DFT results

AgLaCa<sub>2</sub>F<sub>8</sub> (I4/mmm, No. 139) by r²SCAN shifted to the HSE06 gap -> absorption threshold for vertical transitions at α = 1 μm⁻¹ 6.60 eV, calculated optical absorption onset relative to E<sub>g</sub> 1.05 eV, absorption threshold for vertical transitions at α = 10 μm⁻¹ 8.55 eV, direct-transition absorption coefficient α(589 nm) 0.00 per μm, maximum theoretical PV efficiency for a 0.5-micrometer-thick absorber (direct absorption only) 0.0 %
PuFeCsCl<sub>6</sub> (C2, No. 5) by r²SCAN+U+rVV10 shifted to the HSE06 gap -> absorption threshold for vertical transitions at α = 1 μm⁻¹ 4.60 eV, calculated optical absorption onset relative to E<sub>g</sub> 1.18 eV, absorption threshold for vertical transitions at α = 10 μm⁻¹ 6.13 eV, direct-transition absorption coefficient α(589 nm) 0.00 per μm, maximum theoretical PV efficiency for a 0.5-micrometer-thick absorber (direct absorption only) 0.2 %
CaGeN<sub>2</sub> (I-42d, No. 122) by r²SCAN shifted to the HSE06 gap -> absorption threshold for vertical transitions at α = 1 μm⁻¹ 4.10 eV, calculated optical absorption onset relative to E<sub>g</sub> 0.07 eV, absorption threshold for vertical transitions at α = 10 μm⁻¹ 5.31 eV, direct-transition absorption coefficient α(589 nm) 0.00 per μm, maximum theoretical PV efficiency for a 0.5-micrometer-thick absorber (direct absorption only) 0.0 %
C<sub>14</sub>H<sub>20</sub>BClFeOSn (P-1, No. 2) by r²SCAN+rVV10 shifted to the HSE06 gap -> absorption threshold for vertical transitions at α = 1 μm⁻¹ 4.51 eV, calculated optical absorption onset relative to E<sub>g</sub> 0.01 eV, absorption threshold for vertical transitions at α = 10 μm⁻¹ 5.48 eV, direct-transition absorption coefficient α(589 nm) 0.00 per μm, maximum theoretical PV efficiency for a 0.5-micrometer-thick absorber (direct absorption only) 0.0 %
C<sub>2</sub>H<sub>14</sub>Cl<sub>2</sub>CuN<sub>10</sub>O<sub>14</sub> (P-1, No. 2) by r²SCAN+rVV10 shifted to the HSE06 gap -> absorption threshold for vertical transitions at α = 1 μm⁻¹ 5.28 eV, calculated optical absorption onset relative to E<sub>g</sub> 1.03 eV, absorption threshold for vertical transitions at α = 10 μm⁻¹ 5.33 eV, direct-transition absorption coefficient α(589 nm) 0.00 per μm, maximum theoretical PV efficiency for a 0.5-micrometer-thick absorber (direct absorption only) 0.0 %
MgLiFrSe<sub>2</sub> (I-4m2, No. 119) by r²SCAN+rVV10 shifted to the HSE06 gap -> absorption threshold for vertical transitions at α = 1 μm⁻¹ 3.57 eV, calculated optical absorption onset relative to E<sub>g</sub> 0.05 eV, absorption threshold for vertical transitions at α = 10 μm⁻¹ 4.63 eV, direct-transition absorption coefficient α(589 nm) 0.00 per μm, maximum theoretical PV efficiency for a 0.5-micrometer-thick absorber (direct absorption only) 0.9 %
KTP-type RbTiO<sub>5</sub>P by r²SCAN shifted to the HSE06 gap -> absorption threshold for vertical transitions at α = 1 μm⁻¹ 4.82 eV, calculated optical absorption onset relative to E<sub>g</sub> 0.03 eV, absorption threshold for vertical transitions at α = 10 μm⁻¹ 4.92 eV, direct-transition absorption coefficient α(589 nm) 0.00 per μm, maximum theoretical PV efficiency for a 0.5-micrometer-thick absorber (direct absorption only) 0.0 %
Rb<sub>3</sub>HI<sub>2</sub> (P-3m1, No. 164) by r²SCAN+rVV10 shifted to the HSE06 gap -> absorption threshold for vertical transitions at α = 1 μm⁻¹ 4.55 eV, calculated optical absorption onset relative to E<sub>g</sub> 0.24 eV, absorption threshold for vertical transitions at α = 10 μm⁻¹ 4.75 eV, direct-transition absorption coefficient α(589 nm) 0.00 per μm, maximum theoretical PV efficiency for a 0.5-micrometer-thick absorber (direct absorption only) 0.0 %
TlGeClF<sub>2</sub> (P2<sub>1</sub>/m, No. 11) by r²SCAN+rVV10 shifted to the HSE06 gap -> absorption threshold for vertical transitions at α = 1 μm⁻¹ 4.46 eV, calculated optical absorption onset relative to E<sub>g</sub> 0.14 eV, absorption threshold for vertical transitions at α = 10 μm⁻¹ 4.57 eV, direct-transition absorption coefficient α(589 nm) 0.00 per μm, maximum theoretical PV efficiency for a 0.5-micrometer-thick absorber (direct absorption only) 0.0 %
PdCs<sub>3</sub>F<sub>6</sub> (P4/mnc, No. 128) by r²SCAN shifted to the HSE06 gap -> absorption threshold for vertical transitions at α = 1 μm⁻¹ 3.05 eV, calculated optical absorption onset relative to E<sub>g</sub> 0.14 eV, absorption threshold for vertical transitions at α = 10 μm⁻¹ 3.45 eV, direct-transition absorption coefficient α(589 nm) 0.00 per μm, maximum theoretical PV efficiency for a 0.5-micrometer-thick absorber (direct absorption only) 1.5 %
Hg<sub>3</sub>Bi<sub>2</sub>S<sub>2</sub>Cl<sub>8</sub> (C2/m, No. 12) by r²SCAN+rVV10 shifted to the HSE06 gap -> absorption threshold for vertical transitions at α = 1 μm⁻¹ 4.12 eV, calculated optical absorption onset relative to E<sub>g</sub> 0.08 eV, absorption threshold for vertical transitions at α = 10 μm⁻¹ 4.48 eV, direct-transition absorption coefficient α(589 nm) 0.00 per μm, maximum theoretical PV efficiency for a 0.5-micrometer-thick absorber (direct absorption only) 0.0 %
SrB12H12 (P31c) by r²SCAN shifted to the HSE06 gap -> absorption threshold for vertical transitions at α = 1 μm⁻¹ 7.24 eV, calculated optical absorption onset relative to E<sub>g</sub> 0.13 eV, absorption threshold for vertical transitions at α = 10 μm⁻¹ 7.29 eV, direct-transition absorption coefficient α(589 nm) 0.00 per μm, maximum theoretical PV efficiency for a 0.5-micrometer-thick absorber (direct absorption only) 0.0 %
C<sub>10</sub>H<sub>17</sub>ON (P1, No. 1) by r²SCAN+rVV10 shifted to the HSE06 gap -> absorption threshold for vertical transitions at α = 1 μm⁻¹ 7.01 eV, calculated optical absorption onset relative to E<sub>g</sub> 0.06 eV, absorption threshold for vertical transitions at α = 10 μm⁻¹ 8.14 eV, direct-transition absorption coefficient α(589 nm) 0.00 per μm, maximum theoretical PV efficiency for a 0.5-micrometer-thick absorber (direct absorption only) 0.0 %
Er<sub>2</sub>ZnS<sub>2</sub>O<sub>14</sub>Te<sub>2</sub> (P-1, No. 2) by r²SCAN shifted to the HSE06 gap (remark: 4f levels left out) -> absorption threshold for vertical transitions at α = 1 μm⁻¹ 5.96 eV, calculated optical absorption onset relative to E<sub>g</sub> 0.13 eV, absorption threshold for vertical transitions at α = 10 μm⁻¹ 5.98 eV, direct-transition absorption coefficient α(589 nm) 0.00 per μm, maximum theoretical PV efficiency for a 0.5-micrometer-thick absorber (direct absorption only) 0.0 %
CsLi3Y2S5 (Cmcm) by r²SCAN shifted to the HSE06 gap -> absorption threshold for vertical transitions at α = 1 μm⁻¹ 4.01 eV, calculated optical absorption onset relative to E<sub>g</sub> 0.48 eV, absorption threshold for vertical transitions at α = 10 μm⁻¹ 4.44 eV, direct-transition absorption coefficient α(589 nm) 0.00 per μm, maximum theoretical PV efficiency for a 0.5-micrometer-thick absorber (direct absorption only) 0.1 %
TaCl<sub>2</sub>F<sub>2</sub> (Immm, No. 71) by r²SCAN+rVV10 shifted to the HSE06 gap -> absorption threshold for vertical transitions at α = 1 μm⁻¹ 3.85 eV, calculated optical absorption onset relative to E<sub>g</sub> 0.77 eV, absorption threshold for vertical transitions at α = 10 μm⁻¹ 4.00 eV, direct-transition absorption coefficient α(589 nm) 0.00 per μm, maximum theoretical PV efficiency for a 0.5-micrometer-thick absorber (direct absorption only) 0.7 %
trirutile FeNiLiF<sub>6</sub> (P4<sub>2</sub>nm, No. 102) by r²SCAN+U shifted to the HSE06 gap -> absorption threshold for vertical transitions at α = 1 μm⁻¹ 4.74 eV, calculated optical absorption onset relative to E<sub>g</sub> 0.51 eV, absorption threshold for vertical transitions at α = 10 μm⁻¹ 4.95 eV, direct-transition absorption coefficient α(589 nm) 0.00 per μm, maximum theoretical PV efficiency for a 0.5-micrometer-thick absorber (direct absorption only) 0.0 %
Al<sub>2</sub>GaBiO<sub>6</sub> (C2/c, No. 15) by r²SCAN shifted to the HSE06 gap -> absorption threshold for vertical transitions at α = 1 μm⁻¹ 4.14 eV, calculated optical absorption onset relative to E<sub>g</sub> 0.08 eV, absorption threshold for vertical transitions at α = 10 μm⁻¹ 4.71 eV, direct-transition absorption coefficient α(589 nm) 0.00 per μm, maximum theoretical PV efficiency for a 0.5-micrometer-thick absorber (direct absorption only) 0.0 %
C9H16BNS (Cc, #9) by r²SCAN+rVV10 shifted to the HSE06 gap -> absorption threshold for vertical transitions at α = 1 μm⁻¹ 4.30 eV, calculated optical absorption onset relative to E<sub>g</sub> 0.04 eV, absorption threshold for vertical transitions at α = 10 μm⁻¹ 4.45 eV, direct-transition absorption coefficient α(589 nm) 0.00 per μm, maximum theoretical PV efficiency for a 0.5-micrometer-thick absorber (direct absorption only) 0.0 %
C<sub>2</sub>H<sub>6</sub>Cl<sub>3</sub>O<sub>2</sub>Ta (P-1, No. 2) by r²SCAN+rVV10 shifted to the HSE06 gap -> absorption threshold for vertical transitions at α = 1 μm⁻¹ 4.49 eV, calculated optical absorption onset relative to E<sub>g</sub> 0.06 eV, absorption threshold for vertical transitions at α = 10 μm⁻¹ 4.58 eV, direct-transition absorption coefficient α(589 nm) 0.00 per μm, maximum theoretical PV efficiency for a 0.5-micrometer-thick absorber (direct absorption only) 0.0 %
CuLiNaF<sub>4</sub> (Imma, No. 74) by r²SCAN shifted to the HSE06 gap -> absorption threshold for vertical transitions at α = 1 μm⁻¹ 5.36 eV, calculated optical absorption onset relative to E<sub>g</sub> 1.17 eV, absorption threshold for vertical transitions at α = 10 μm⁻¹ 5.41 eV, direct-transition absorption coefficient α(589 nm) 0.00 per μm, maximum theoretical PV efficiency for a 0.5-micrometer-thick absorber (direct absorption only) 0.0 %
C8H6F3N5O2 (P-1) by r²SCAN+rVV10 shifted to the HSE06 gap -> absorption threshold for vertical transitions at α = 1 μm⁻¹ 4.58 eV, calculated optical absorption onset relative to E<sub>g</sub> 0.25 eV, absorption threshold for vertical transitions at α = 10 μm⁻¹ 4.63 eV, direct-transition absorption coefficient α(589 nm) 0.00 per μm, maximum theoretical PV efficiency for a 0.5-micrometer-thick absorber (direct absorption only) 0.0 %
Co<sub>4</sub>Cs<sub>7</sub>F<sub>15</sub> (P2<sub>1</sub>/c, No. 14) by r²SCAN+U shifted to the HSE06 gap -> absorption threshold for vertical transitions at α = 1 μm⁻¹ 5.12 eV, calculated optical absorption onset relative to E<sub>g</sub> 0.16 eV, absorption threshold for vertical transitions at α = 10 μm⁻¹ 7.50 eV, direct-transition absorption coefficient α(589 nm) 0.00 per μm, maximum theoretical PV efficiency for a 0.5-micrometer-thick absorber (direct absorption only) 0.0 %
AgLiCl<sub>2</sub> (P-4m2, No. 115) by r²SCAN shifted to the HSE06 gap -> absorption threshold for vertical transitions at α = 1 μm⁻¹ 4.12 eV, calculated optical absorption onset relative to E<sub>g</sub> 0.05 eV, absorption threshold for vertical transitions at α = 10 μm⁻¹ 6.00 eV, direct-transition absorption coefficient α(589 nm) 0.00 per μm, maximum theoretical PV efficiency for a 0.5-micrometer-thick absorber (direct absorption only) 0.0 %